DFT results

Crystal	Space group	System	Functional	Result
Zn4InPbSi2As8	Amm2	+1% uniaxial strain along [010]	PBEsol	density of states within about 0.4 eV of the Fermi level 0.308 states/eV per atom; energy relative to the unstrained cell 0.303 meV/atom; uniaxial stress, positive in tension 0.654 GPa
AlB7P6As2	P3m1, no. 156	-	vdW-DF2	density of states within about 0.4 eV of the Fermi level 0.160 states/eV per atom